Computed values

Ir3LaB2 (P6/mmm), compare: mixture
functional: LDA against the same mixture
LDA energy relative to the mixture of competing phases: 13 meV/atom

MgCl2O8 (I-4m2), compare: mixture
functional: LDA against the same mixture
LDA energy relative to the mixture of competing phases: 12 meV/atom

Ta5Sr3O15 (P4/mmm), compare: mixture
functional: LDA against the same mixture
LDA energy relative to the mixture of competing phases: 6 meV/atom

LuTl2LiF6 (Fm-3m), compare: mixture
functional: LDA against the same mixture
LDA energy relative to the mixture of competing phases: 41 meV/atom

SrCuSb (P63/mmc), compare: mixture
functional: LDA against the same mixture
LDA energy relative to the mixture of competing phases: -60 meV/atom

NaLi2Cl3 (P42/mnm), compare: mixture
functional: LDA against the same mixture
LDA energy relative to the mixture of competing phases: 78 meV/atom

CsAs3F10 (Cm), compare: mixture
functional: LDA against the same mixture
LDA energy relative to the mixture of competing phases: 48 meV/atom

Ag2Cs3O4 (Cmcm), compare: mixture
functional: LDA against the same mixture
LDA energy relative to the mixture of competing phases: -39 meV/atom

luzonite Cu3AsS4, compare: mixture
functional: LDA against the same mixture
LDA energy relative to the mixture of competing phases: 23 meV/atom

Li4SbS2Br3 (P21/m), compare: mixture
functional: LDA against the same mixture
LDA energy relative to the mixture of competing phases: 17 meV/atom

Nb3CN2 (P63/mcm), compare: mixture
functional: LDA against the same mixture
LDA energy relative to the mixture of competing phases: 0.0 meV/atom

PdZrF6 (R-3), compare: mixture
functional: LDA against the same mixture
LDA energy relative to the mixture of competing phases: 103 meV/atom

Pd3PbBiS2 (R-3m), compare: mixture
functional: LDA against the same mixture
LDA energy relative to the mixture of competing phases: 11 meV/atom

Zn3OsHo4 (Im-3m), compare: mixture
functional: LDA against the same mixture
LDA energy relative to the mixture of competing phases: 25 meV/atom

Os3ThB2 (P6/mmm), compare: mixture
functional: LDA against the same mixture
LDA energy relative to the mixture of competing phases: 33 meV/atom

CoH3TeO6 (P63), compare: mixture
functional: LDA against the same mixture
LDA energy relative to the mixture of competing phases: 24 meV/atom

Rh2MgH6 (I4/mmm), compare: mixture
functional: LDA against the same mixture
LDA energy relative to the mixture of competing phases: 88 meV/atom

WVNaO6 (P3), compare: mixture
functional: LDA against the same mixture
LDA energy relative to the mixture of competing phases: -4 meV/atom

Mo20La3Na3S46 (P1), compare: mixture
functional: LDA against the same mixture
LDA energy relative to the mixture of competing phases: 31 meV/atom

kotulskite (PdTe) (P63/mmc), compare: mixture
functional: LDA against the same mixture
LDA energy relative to the mixture of competing phases: 4 meV/atom

MgTi2Rh5Pd4 (Pmm2), compare: mixture
functional: LDA against the same mixture
LDA energy relative to the mixture of competing phases: 24 meV/atom

ZnLaSb (P4/nmm), compare: mixture
functional: LDA against the same mixture
LDA energy relative to the mixture of competing phases: 243 meV/atom